{"formula": "Sc₅Ni", "sg": "P6₃/mmc", "xc": "BLYP", "remark": "doubtful: it includes the strain energy of another functional's geometry", "heat of formation [eV/atom]": -0.05}
{"formula": "CsTlRuBr6", "sg": "F-43m", "xc": "TM", "remark": "doubtful: it includes the strain energy of another functional's geometry", "heat of formation [eV/atom]": -0.99}
{"formula": "TaCuTe5", "sg": "Cmcm", "xc": "DFT (LDA)", "heat of formation [eV/atom]": -0.12}
{"formula": "Sc₂Co₃Al", "sg": "P6₃/mmc", "xc": "DFT-r2SCAN", "remark": "doubtful: a missing or small moment may come from starting with too little spin, or none", "heat of formation [eV/atom]": -0.33}
{"formula": "Mg6TiO8", "sg": "Fm-3m", "xc": "TM", "heat of formation [eV/atom]": -2.89}
{"formula": "Hf₂Ni₆B", "sg": "Fm3̄m", "xc": "TPSS", "remark": "doubtful: it includes the strain energy of another functional's geometry", "heat of formation [eV/atom]": -0.44}
{"formula": "NaLiTa₂O₆", "sg": "R3", "case": "R3 chemical order, 50% hetero-pairs", "xc": "DFT-r2SCAN", "heat of formation [eV/atom]": -2.75}
{"formula": "HfSnSi4CGe5", "sg": "R3", "xc": "DFT-PBEsol", "heat of formation [eV/atom]": 0.29}
{"formula": "Ir2Ni", "sg": "P-3m1", "xc": "DFT-HSE06", "remark": "doubtful: it includes the strain energy of another functional's geometry", "heat of formation [eV/atom]": 0.08}
{"formula": "GeSi₅", "sg": "Fmm2", "xc": "vdW-DF-cx", "remark": "doubtful: it includes the strain energy of another functional's geometry", "heat of formation [eV/atom]": 0.13}
{"formula": "Nb2ZrGeO8", "sg": "I-42m", "xc": "DFT (LDA)", "remark": "doubtful: it includes the strain energy of another functional's geometry", "heat of formation [eV/atom]": -2.87}
{"formula": "Hf3TiP4", "sg": "P-6m2", "xc": "MACE-MPA-0 (machine-learned potential)", "heat of formation [eV/atom]": -1.25}
{"formula": "Ni₂CuIn₂", "sg": "P3m1", "xc": "DFT (LDA)", "heat of formation [eV/atom]": -0.10}
{"formula": "TaPt₆Ga", "sg": "Amm2", "xc": "DFT-r2SCAN", "heat of formation [eV/atom]": -0.63}
{"formula": "Ba₂HgSe₂F₂", "sg": "P4̄m2", "xc": "DFT-HSE06", "heat of formation [eV/atom]": -2.49}
{"formula": "C₁₄H₂₄Pb₂", "sg": "C2/m", "xc": "rVV10", "heat of formation [eV/atom]": 0.02}
{"formula": "Mg₂LaSi₂", "sg": "P4/mmm", "xc": "DFT-PBEsol", "heat of formation [eV/atom]": -0.51}
{"formula": "Re₆IrCo", "sg": "P4/mmm", "xc": "MACE-MPA-0 (machine-learned potential)", "heat of formation [eV/atom]": -0.02}
{"formula": "Pb₅SnS₅Se", "sg": "P3m1", "xc": "MACE-MPA-0 (machine-learned potential)", "heat of formation [eV/atom]": -0.52}
{"formula": "Y8FeSb3Te4", "sg": "R-3m", "xc": "DFT-r2SCAN", "heat of formation [eV/atom]": -1.23}
{"formula": "Fr₄ZnP₂", "sg": "R3̄m", "xc": "PET-MAD-S 1.6 (machine-learned potential)", "heat of formation [eV/atom]": -0.43}
{"formula": "In₃Se₂S₂", "sg": "C2/m", "xc": "BEEF-vdW", "remark": "doubtful: it includes the strain energy of another functional's geometry", "heat of formation [eV/atom]": -0.49}
{"formula": "Y₂CuAl", "sg": "P4/mmm", "xc": "PET-OMat-S (machine-learned potential)", "heat of formation [eV/atom]": -0.33}
{"formula": "Hf₂Al", "sg": "I4/mmm", "xc": "PET-OMat-S (machine-learned potential)", "heat of formation [eV/atom]": -0.25}